Simulation summary

[rMS-RPBEl] CrZnSF5 (P1), Hg at the Zn position (HgZn) (4-fold site), site fraction 1/4 (remark: doubtful: it includes the strain energy of another functional's geometry): substitution energy E_sub = 2.29 eV
[BEEF-vdW] CoAuSn4(101) surface (P4/mmm), film 14.8 angstroms in thickness: calculated bandgap energy = 0.00 eV
[HSE06] BaMgRu2O8 (I-4): maximum site-projected spin moment = 1.108 Bohr magnetons
[r2SCAN] La2Cr2CSi2 (I4/mmm), neutral vacancy on the La sublattice (VLa), supercell size: 35 atoms: maximum host-atom displacement = 0.080 angstrom
[HISS] BaIn3Bi(100) surface (I4mm), film 4.9 angstroms in thickness (remark: doubtful: the cells may differ in a second way, such as a distortion that only some of them made, so their differences needn't come from the stated change): work function = 3.54 eV
[r²SCAN+rVV10] Cu2FeAlO4 (P-3m1) (remark: doubtful: it includes the strain energy of another functional's geometry): enthalpy of formation = -1.76 eV atom⁻¹
[HSE06] Zr2Ni3CuGa2(11-20) surface (P3m1), film 6.1 angstroms in thickness: work function = 4.42 eV
[MACE-MPA-0 (machine-learned potential)] In2BP3 (I-4m2): VRH shear modulus G = 25.41 GPa, isotropic Young's modulus in the Voigt–Reuss–Hill (VRH) scheme = 68.31 GPa, elastic stiffness constant C11 = 110.1 GPa, elastic stiffness constant C12 = 29.22 GPa, elastic stiffness constant C13 = 69.84 GPa, elastic stiffness constant C33 = 128.3 GPa
[r2SCAN] Ca2Pd3Au (R-3m), neutral Ca vacancy, 24-atom cell: average outward displacement of the defect's nearest neighbors = -0.068 angstrom, maximum host-atom displacement = 0.675 angstrom
[HSE06] Ba5CaO6 (C2/m): mass per unit volume = 5.733 g/cm3, average nearest-neighbor distance ⟨d_NN⟩ = 2.608 angstrom, a = 6.642 angstrom, unit-cell edge length b = 11.51 angstrom, lattice parameter c = 6.611 angstrom, conventional unit cell angle β = 109.5 deg
[HSE06] Zr3Zn4In2 (C2/m) (remark: doubtful: it includes the strain energy of another functional's geometry): enthalpy of formation = -0.34 eV atom⁻¹
[HSE06] La3Rh2Ga3 (P-62m): enthalpy of formation = -0.75 eV atom⁻¹
[r2SCAN] Hf2RhAl3 (R-3m), neutral Al-on-Rh antisite (AlRh), supercell size: 24 atoms: average outward displacement of the defect's nearest neighbors = 0.074 angstrom, maximum host-atom displacement = 0.078 angstrom
[BEEF-vdW] CrRuIrGa(110) surface (F-43m), film 6.3 angstroms in thickness (remark: not the ground state): density of states within about 0.2 eV of the Fermi energy = 1.082 states/eV per atom, spin polarization P close to the Fermi level = 38.01 %, maximum site-projected spin moment = 2.457 Bohr magnetons
[HSE06] MgZn2O3 (P-3m1): atomic volume = 9.6 A^3/atom
[PET-OMat-S (machine-learned potential)] Rh2Pt4In7Sn (Pm): enthalpy of formation = -0.38 eV atom⁻¹
[PBEsol] Zn2TaN3 (Cmc21), (100) surface, 14.6 Å film: ionization energy = 5.71 eV
[r2SCAN] SrRh2SiGe(110) surface (P4/nmm), film 8.5 angstroms in thickness: average nearest-neighbor distance ⟨d_NN⟩ = 2.558 angstrom, geometric slab thickness excluding atomic radii = 6.632 angstrom, separation of the closest pair of atoms = 2.326 angstrom
[OFR2] Ca3Mn2O7 (Cmc2_1) (remark: not the ground state): maximum site-projected spin moment = 2.637 Bohr magnetons
[PBEsol] RbHgBr3 (C2/m): low-frequency dielectric constant = 7.5
[LDA] PdV2S2Se4 (C2/m), neutral V vacancy, 27-atom cell: density of states within about 0.4 eV of the Fermi energy = 0.338 states/eV per atom
[r²SCAN+D3(BJ)] ordered SnS1.6Se0.4 (C2/m), two-dimensional (2D) nanosheet, 2 layers thick: hole conductivity effective mass (directional harmonic mean) = 0.446 m_0
[LDA] LaAgSeTe(11-20) surface (R-3m), film 4.7 angstroms in thickness: EA = 3.74 eV
[WC] BaCaCoWO6 (F-43m): enthalpy of formation = -2.31 eV atom⁻¹
[HSE06] Cs3PoSe (P-6), neutral Se-on-Po antisite (SePo) (site 2 of 2), vs. pure elements, 30 atoms/cell (remark: doubtful: it includes the strain energy of another functional's geometry): defect formation energy = -0.17 eV
[HSE06+D3] Bi2Sb2Se3Te3 (P2/m), sheet, 1 layer: calculated E_g (direct) = 1.150 eV
[HSE12s] platinum (Pt), (311) facet, film 5.9 angstroms in thickness: calculated bandgap energy = 0.00 eV [experimental value: bulk Pt (Fm-3m): band gap = 0 eV (a metal, no gap)]
[PBEsol] Mo2AlC (R3m): elastic stiffness constant C13 = 147.6 GPa, elastic stiffness constant C33 = 363.6 GPa, elastic stiffness constant C44 = 139.6 GPa, Voigt-Reuss-Hill Poisson ratio ν_VRH = 0.246, polycrystalline longitudinal sound velocity = 7.129 km s⁻¹, transverse sound velocity v_t of the polycrystalline aggregate = 4.137 km s⁻¹
[PET-OMat-S (machine-learned potential)] W2Mo5CrN8 (P3m1): bulk modulus B = 324 GPa
[PBEsol] WMo2Al (P42/mmc), Mn substituting for W, 1 in 8: density of states within about 0.4 eV of the Fermi energy = 0.462 states/eV per atom
[r2SCAN] LiTl2TiCl6(10-10) surface (P-3m1), film 11.9 angstroms in thickness: magnetic moment per atom = 0.10 μB per atom
[r2SCAN] ordered Cd0.6Hg0.4Te (Cm), Cl at the Te position (ClTe) (next to 4 Cd), site fraction 1/15: substitution energy E_sub = 0.16 eV